{"formula": "BeZrIrAl", "sg": "F-43m, cubic", "xc": "MACE-MPA-0 (machine-learned potential)", "volume [A^3/atom]": 15}
{"formula": "PbAu2GeO4", "sg": "I222, orthorhombic", "xc": "MACE-MPA-0 (machine-learned potential)", "volume [A^3/atom]": 17}